At the PBEsol on HSE06 geometries level, Zr on Al's site next to interstitial H in alpha-Al2O3 in R-3c (charge -1, spin 1/2, about C1 symmetry, nucleus: Al with 6 O at 1.83 to 1.98 Å, 3.66 Å from the atom with the most spin) (remark: the isotropic part lacks core polarization) shows a ²⁷Al isotropic hyperfine coupling constant of 13.5 MHz and an axial part b of the aluminum-27 hyperfine interaction (A∥ = A_iso + 2b) of 0.64 MHz.
At the r2SCAN on HSE06 geometries level, Ti on Al's site next to interstitial H in wurtzite AlN in P63mc (charge -2, spin 1, about Cs symmetry, nucleus: Al with 4 N at 1.83 to 1.91 Å, 3.23 Å from the atom with the most spin, mean of 2 alike) (remark: the isotropic part lacks core polarization) shows a ²⁷Al isotropic hyperfine coupling constant of 5.60 MHz and an axial part b of the aluminum-27 hyperfine interaction (A∥ = A_iso + 2b) of 0.50 MHz.